First-principles data

formula, system, theory, remark, result
RuF₅(ads) → RuF₄(ads) + F(ads) on Ru(0001) at an Al precoverage of 13.8 nm⁻², slab area 1.02 × 10⁻¹⁴ cm² per cell, harmonic transition-state theory on rev-vdW-DF2, "this method missed its lab check on clean surfaces' barriers; may be too fast, as any rise to the separated fragments isn't counted; further bonds break past the saddle", log10 of the reactive sticking coefficient at 300 °C 0.0
(CH₃)₃CNH₂(ads) → CH₃C(CH₂)(CH₃)NH₂(ads) + H(ads) on Mo(110) at an O precoverage of 10.7 nm⁻², slab area 1.12 × 10⁻¹⁴ cm² per cell, harmonic transition-state theory on r2SCAN+rVV10//rev-vdW-DF2, "the same calculation in rev-vdW-DF2 missed its lab check on clean surfaces' barriers; the layer has a lower arrangement that the search missed; the layer rearranges into a higher form than its reference, and a lower one may exist; any barrier to entering the layer is left out; may be too fast, as any rise to the separated fragments isn't counted", "log10 of the reactive sticking probability at 300 °C, assuming no blocking by the layer -0.3"
Ir(hfac)(CO)₂* → Ir(hfac)(CO)* + CO* on Ir(111) + 23.0 B/nm², "1.61 nm² cell, hfac: hexafluoroacetylacetonate", harmonic transition-state theory on optB88-vdW//rev-vdW-DF2, "the same calculation in rev-vdW-DF2 missed its lab check on clean surfaces' barriers; the layer has a lower arrangement that the search missed; the surface itself rearranges; the layer rearranges into a higher form than its reference, and a lower one may exist; the search may have missed a lower arrangement of the layer; may be too fast, as any rise to the separated fragments isn't counted", log10 of the reactive sticking coefficient at 300 °C 0.0
reaction Rh(acac)(cod)* → Rh(cyclo[CH2CH2CHCHCH2CHCHCH])(acac)* + H* on Rh(211) precovered with 7.9 NH per nm², "1.78 nm² cell, acac: acetylacetonate, cod: 1,5-cyclooctadiene", harmonic transition-state theory on rev-vdW-DF2, "this method missed its lab check on clean surfaces' barriers; the surface itself rearranges; any barrier to entering the layer is left out; may be too fast, as any rise to the separated fragments isn't counted", "log10 of the reactive sticking probability at 300 °C, assuming no blocking by the layer -5.6"